DFT results

compound & theory & remark & energy of the substitutional B above the most stable state of B there [eV] & energy of the interstitial B above the most stable state of B there [eV] \\
\hline
boundary diffusion of B in hcp Ru along the (10-11)[1-210] symmetric tilt boundary & PBEsol & the same calculation in r2SCAN missed its lab check & 0.27 & 0.00 \\
grain boundary diffusion of B along the Σ5 (210)[001] symmetric tilt grain boundary in fcc Cu & RPBE & the same calculation in r2SCAN missed its lab check & 0.24 & 0.00 \\